DFT results

crystal	symmetry	case	method	remark	result
ZnRuBa2O6	Fm-3m	-1% [111] uniaxial strain	r²SCAN	not the ground state	density of states N(E) averaged over approximately EF ± 0.2 eV 0.502 states/eV per atom; spin polarization near the Fermi level 100 %; max. atomic spin moment ms 1.187 μB; strain energy Es 0.865 meV atom⁻¹; tension-positive uniaxial stress -2.140 GPa
InScSb2Te6	R3m	-	r2SCAN+rVV10	-	density of states N(E) averaged over approximately EF ± 0.2 eV 0.171 states/eV per atom
Hf2WCu	P4/mmm	-	r²SCAN	-	density of states N(E) averaged over approximately EF ± 0.2 eV 0.872 states/eV per atom; avg. Fermi velocity vF 4.163 10⁵ m/s
Cu3AgPt	R3m	cell parameters taken from NiAgCu3	r²SCAN	-	density of states N(E) averaged over approximately EF ± 0.2 eV 0.297 states/eV per atom
IrBa	R-3m	under 8 GPa pressure	PBEsol	-	density of states N(E) averaged over approximately EF ± 0.2 eV 0.787 states/eV per atom; avg. Fermi velocity vF 2.898 10⁵ m/s; max. atomic spin moment ms 0.000 μB
LaRh2Li4	I4/mmm	-	r²SCAN	-	density of states N(E) averaged over approximately EF ± 0.2 eV 0.796 states/eV per atom
ZnAsTe	Pmn21	-	LDA	-	density of states N(E) averaged over approximately EF ± 0.2 eV 0.390 states/eV per atom
Ta4MoC4	I4/m	-	LDA+SOC	-	density of states N(E) averaged over approximately EF ± 0.2 eV 0.254 states/eV per atom
Mo5Sc	C2/m	ε_biax = +0.75% in the (001) plane	HSEsol	-	density of states N(E) averaged over approximately EF ± 0.2 eV 0.541 states/eV per atom; strain energy Es 2.528 meV atom⁻¹; average in-plane stress (tensile positive) 3.236 GPa
OsTa2	P-3m1	-	PBEsol	-	density of states N(E) averaged over approximately EF ± 0.2 eV 0.397 states/eV per atom; Hill shear modulus 128.4 GPa; E_VRH 334.0 GPa; C11 445.0 GPa; C12 190.0 GPa; C13 203.2 GPa
TiHfSi	P4/nmm	+2.4% [110] uniaxial strain	r²SCAN	-	density of states N(E) averaged over approximately EF ± 0.2 eV 0.770 states/eV per atom; strain energy Es 6.238 meV atom⁻¹; tension-positive uniaxial stress 5.058 GPa
Sn2Ag2CaBa	Imm2	-	LDA	-	density of states N(E) averaged over approximately EF ± 0.2 eV 0.367 states/eV per atom
SnCd2Mg	P4/mmm	-	r²SCAN	-	density of states N(E) averaged over approximately EF ± 0.2 eV 0.351 states/eV per atom; directionally averaged bare plasma frequency 8.747 eV; ħω_p,ab 8.435 eV; unscreened plasma frequency along c 9.339 eV; bulk resistivity × MFP, directional mean 9.120 10⁻¹⁶ Ω m²; ρλ figure of merit for basal-plane transport 9.787 10⁻¹⁶ Ω m²
Pb4GeSn3	Amm2	-1.6% biaxial strain in the (010) plane	HSE06	-	density of states N(E) averaged over approximately EF ± 0.2 eV 0.108 states/eV per atom; strain energy Es 4.261 meV atom⁻¹; average in-plane stress (tensile positive) -1.192 GPa
NiRuMo2	I4/mmm	-	HSE06	-	density of states N(E) averaged over approximately EF ± 0.2 eV 0.401 states/eV per atom; avg. Fermi velocity vF 8.361 10⁵ m/s; ΔE relative to P4/mmm 11.60 meV atom⁻¹
ZnNi3	Pm-3m	cell parameters taken from Ni3Al	OFR2	-	density of states N(E) averaged over approximately EF ± 0.2 eV 0.842 states/eV per atom; avg. Fermi velocity vF 2.883 10⁵ m/s; spin polarization near the Fermi level -44.85 %; max. atomic spin moment ms 0.446 μB
In2PdIrMg4	P-6m2	cell parameters taken from Mg4IrNiIn2	HSE06	-	density of states N(E) averaged over approximately EF ± 0.2 eV 0.425 states/eV per atom
Cr3Ge	Pm-3n	-	MS2	-	density of states N(E) averaged over approximately EF ± 0.2 eV 0.735 states/eV per atom
Ti3AuN	Pm-3m	+3% biaxial strain in the (001) plane	HSE06	-	density of states N(E) averaged over approximately EF ± 0.2 eV 0.350 states/eV per atom; spin polarization near the Fermi level 29.82 %; max. atomic spin moment ms 0.476 μB; strain energy Es -0.791 meV atom⁻¹; average in-plane stress (tensile positive) 7.387 GPa
YSm2Mg	P4mm	-	HSE06	-	density of states N(E) averaged over approximately EF ± 0.2 eV 0.681 states/eV per atom; spin polarization near the Fermi level 9.40 %; max. atomic spin moment ms 6.348 μB
Ni2Pt3Ru	P3m1	-	PBEsol	-	density of states N(E) averaged over approximately EF ± 0.2 eV 1.654 states/eV per atom; spin polarization near the Fermi level -40.43 %; Hill shear modulus 78.44 GPa; E_VRH 214.3 GPa; C11 423.0 GPa; C12 200.6 GPa
ZrNi2Si2	I4/mmm	+2.4% biaxial strain in the (001) plane	r2SCAN+SOC	-	density of states N(E) averaged over approximately EF ± 0.2 eV 0.499 states/eV per atom; strain energy Es 11.55 meV atom⁻¹; average in-plane stress (tensile positive) 5.202 GPa
Pt5AgTa2	P4/mmm	-	BEEF-vdW	-	density of states N(E) averaged over approximately EF ± 0.2 eV 0.428 states/eV per atom
LaRu2GeP	I4mm	-	PBEsol	-	density of states N(E) averaged over approximately EF ± 0.2 eV 0.450 states/eV per atom
GaZr3	Pm-3n	-	LDA	-	density of states N(E) averaged over approximately EF ± 0.2 eV 1.083 states/eV per atom
Mo3TaN4	P-3m1	-	HSE12s	-	density of states N(E) averaged over approximately EF ± 0.2 eV 0.271 states/eV per atom
CoNiGe2Si2	R-3m	-	LDA	-	density of states N(E) averaged over approximately EF ± 0.2 eV 0.213 states/eV per atom
Nb2Pd3	Immm	-3% uniaxial strain along [010]	HSE06	-	density of states N(E) averaged over approximately EF ± 0.2 eV 0.550 states/eV per atom; strain energy Es 7.092 meV atom⁻¹; tension-positive uniaxial stress -4.824 GPa
PtCu2Nb	P4/mmm	cell parameters taken from NbRu2Pt	rev-vdW-DF2	-	density of states N(E) averaged over approximately EF ± 0.2 eV 1.460 states/eV per atom; avg. Fermi velocity vF 2.414 10⁵ m/s
NiLa2	I4/mcm	-	r2SCAN+rVV10	-	density of states N(E) averaged over approximately EF ± 0.2 eV 1.026 states/eV per atom
RuCo2Ga	Fm-3m	-	WC	-	density of states N(E) averaged over approximately EF ± 0.2 eV 0.740 states/eV per atom; avg. Fermi velocity vF 3.227 10⁵ m/s; spin polarization near the Fermi level -24.31 %; max. atomic spin moment ms 1.490 μB
LaRh2B2O	I4/mmm	+4.5% shear strain between [110] and [001]	PBEsol	-	density of states N(E) averaged over approximately EF ± 0.2 eV 0.355 states/eV per atom; strain energy Es 7.336 meV atom⁻¹; tangential stress 4.182 GPa